Q: What does PET-OMat, harmonic, on a structure that the potential relaxed and DFT didn't give for SrCu2F6 [Pnma]?
A: The wavenumber of the lowest-lying q = 0 optical phonon computed with an ML potential (negative for an unstable mode) is 53 1/cm, the MLIP highest zone-center phonon frequency without the non-analytical correction is 510 1/cm, the lowest phonon frequency at cell-doubling wavevectors from a machine-learning potential (negative if imaginary) is 32 1/cm, the wavenumber of the largest imaginary mode from a machine-learned force field (written as negative, 0 if absent) is 0 1/cm, the maximum phonon frequency (machine-learning potential) is 510 1/cm and the average vibrational frequency calculated with a machine-learned force field is 229 1/cm.